| compound | space group | functional | result |
|---|---|---|---|
| Hf5Sc2O13 | P1, no. 1 | PBEsol, fully quasi-harmonic | fully quasi-harmonic average linear thermal expansivity at 300 K using the PBEsol functional 9.7 ppm/K |
| NiP | P21/c, no. 14 | GGA-PBE | magnetic moment 0.00 μB per atom |
| MoNaS2 | C2/c, no. 15 | r²SCAN | D_calc 4.07 g/cm^3; E_coh per atom 4.16 eV atom⁻¹ |
| Co2Cs5O7 | Cmcm, no. 63 | r2SCAN+U | magnetic moment 0.00 μB per atom |
| ScCo3NiO8 | C2/m, no. 12 | r2SCAN+U | volume per atom 10.8 Å³ per atom |
| GdTe | Fm-3m | r²SCAN | D_calc 7.84 g/cm^3; decomposition energy ΔEd (compound minus competing phases) 40 meV atom⁻¹; E_coh per atom 4.71 eV atom⁻¹; total DOS at the Fermi energy 0.65 per eV per atom |
| CuFeO5As | C2/c, no. 15 | r2SCAN+U | calculated bandgap energy 1.42 eV |
| UAg2Cl6 | P-3, no. 147 | r2SCAN+rVV10 | incompressibility 52 GPa |
| 2H-AlAuO2 | P63/mmc, no. 194 | GGA-PBE | volume per atom 11.5 Å³ per atom |
| Pt5Sc2NpLu2 | P21/m, no. 11 | r²SCAN | calculated bandgap energy 0.00 eV |
| ordered RaI0.5Br1.5 | Pmn21, no. 31 | r2SCAN+rVV10 | D_calc 6.01 g/cm^3; decomposition energy ΔEd (compound minus competing phases) 8 meV atom⁻¹; E_coh per atom 3.95 eV atom⁻¹ |
| Zn3Cu2ZrP4 | P2/m, no. 10 | r²SCAN | volume per atom 16.7 Å³ per atom |